First-principles data

Q: What does r²SCAN+rVV10 give for MnSi2Te4 (R-3m)?
A: The heat of formation is -0.1 eV/atom.

Q: What does r2SCAN give for InBiS2 (R-3m)?
A: The heat of formation is -0.4 eV/atom.

Task: estimate the r2SCAN result for mu-Ni6Nb7.
Answer: heat of formation -0.2 eV/atom

Task: estimate the r2SCAN result for Cu3PdLa3 (Cmcm).
Answer: heat of formation -0.3 eV/atom

Q: What does r2SCAN give for sulvanite (VCu3S4)?
A: The heat of formation is -0.7 eV/atom.

Q: What does r2SCAN give for Ni6Sc3Ge2 (Im-3m)?
A: The heat of formation is -0.6 eV/atom.

Task: estimate the r²SCAN+rVV10 result for InNbTeO5(TeO3) (Pca21).
Answer: heat of formation -1.9 eV/atom

Task: estimate the r²SCAN+rVV10 result for Sn2AgNa2 (I4_1/amd).
Answer: heat of formation -0.2 eV/atom

Q: What does r²SCAN+U give for Mo11W12RuO48 (Cmmm)?
A: The heat of formation is -2.1 eV/atom.

Task: estimate the HSE06 result for Ga4SiC4 (P6_3mc).
Answer: heat of formation 0.4 eV/atom

Q: What does r²SCAN+rVV10 give for Cu2SrSb2 (P4/nmm)?
A: The heat of formation is -0.5 eV/atom.

Task: estimate the r2SCAN result for Tl2MgSnS4 (I-42m).
Answer: heat of formation -0.8 eV/atom

Task: estimate the r²SCAN+rVV10 result for Be2Si2As3P (C2).
Answer: heat of formation -0.3 eV/atom

Task: estimate the r2SCAN result for Al2SeO6 (P4_2/mnm).
Answer: heat of formation -2.1 eV/atom

Task: estimate the r²SCAN+rVV10 result for InAu2Ca (Fm-3m).
Answer: heat of formation -0.6 eV/atom

Q: What does r2SCAN give for HfEr3N4 (Cmmm)?
A: The heat of formation is -2.1 eV/atom.

Task: estimate the r2SCAN result for Al4Ti2Ho (I4/mmm).
Answer: heat of formation -0.5 eV/atom

Q: What does r2SCAN give for BaGe2P2 (P4_2mc)?
A: The heat of formation is -0.6 eV/atom.

Task: estimate the r²SCAN+rVV10 result for BiTiNbO6 (Pna21).
Answer: heat of formation -2.7 eV/atom

Q: What does r²SCAN+rVV10 give for SnAg2Te2S (Cmc2_1)?
A: The heat of formation is -0.2 eV/atom.

Q: What does r2SCAN give for Mo3TlSe3 (P6_3/m)?
A: The heat of formation is -0.6 eV/atom.

Task: estimate the r²SCANh result for Ta4InBi3O16 (P2).
Answer: heat of formation -2.4 eV/atom

Task: estimate the r²SCAN+rVV10 result for TlPt2Se3 (P-3m1).
Answer: heat of formation -0.5 eV/atom

Task: estimate the r²SCAN+rVV10 result for AlAs3O6 (Cc).
Answer: heat of formation -1.7 eV/atom

Task: estimate the r2SCAN result for GaZn7La2 (P-4m2).
Answer: heat of formation -0.4 eV/atom

Task: estimate the r²SCAN+U result for V3ScO9 (C2/c).
Answer: heat of formation -2.7 eV/atom

Task: estimate the r²SCAN+rVV10 result for ThCCl (C2/m).
Answer: heat of formation -1.5 eV/atom

Q: What does r2SCAN give for Pb2Ni21P6 (Fm-3m) (non-spin-polarized)?
A: The heat of formation is -0.3 eV/atom.

Task: estimate the PBEsol result for LaIrAs (I41md).
Answer: heat of formation -1.0 eV/atom

Task: estimate the r²SCAN+rVV10 result for Li6ZnPb (R-3m).
Answer: heat of formation -0.2 eV/atom

Task: estimate the r2SCAN result for Mn2AgZn9 (P4/mmm).
Answer: heat of formation -0.1 eV/atom

Q: What does r²SCAN+rVV10 give for anti-Ruddlesden–Popper Ca4As2O (I4/mmm)?
A: The heat of formation is -2.0 eV/atom.